InGaZnO₄ with an amorphous structure, O atom (bonded to 1 In, 1 Ga and 2 Zn; 3.21 Å from the defect) at interstitial H (charge -1; as a hydroxyl; nearest metals Zn at 2.6 Å, Zn at 2.7 Å, In at 2.7 Å, In at 2.9 Å and Zn at 3.4 Å) by DFT (r2SCAN) (remark: such values missed their lab check; a learned potential made the glass; it may ionize in a larger cell; metals trap two of the electrons, and in HSE06 such forms are almost never as stable as charge +1) => C_Q (e²qQ/h) of ¹⁷O 3.53 MHz, EFG tensor asymmetry 0.29
C (Fd-3m), Ca on C's site by hybrid DFT (HSE06) (remark: the host's gap may be too narrow) => (+2/+1) thermodynamic transition level above the valence band edge 0.85 eV, (+2/+1) thermodynamic transition level below the conduction band edge 4.45 eV, (+1/0) thermodynamic transition level above the valence band edge 1.60 eV, (+1/0) thermodynamic transition level below the conduction band edge 3.70 eV, (0/−1) thermodynamic transition level above the valence band edge 2.38 eV, (0/−1) thermodynamic transition level below the conduction band edge 2.92 eV